Calculated properties

HSE06 + Boltzmann transport with a constant mean free path run on Nb₇B₄C₄ (Immm, No. 71), r2SCAN-optimized geometry with lattice parameters a < b < c (remark: not checked against measurements) finished: transverse orbital magnetoresistance Δρ/ρ at Bλ = 100 T nm (averaged over three axes) = 3.8 %, transverse orbital magnetoresistance Δρ/ρ at Bλ = 1000 T nm (averaged over three axes) = 92 %, orbital Δρ/ρ (B ∥ I, three-axis average, Bℓ = 100 T nm) = 2.0 %, orbital Δρ/ρ (B ∥ I, three-axis average, Bℓ = 1000 T nm) = 25 %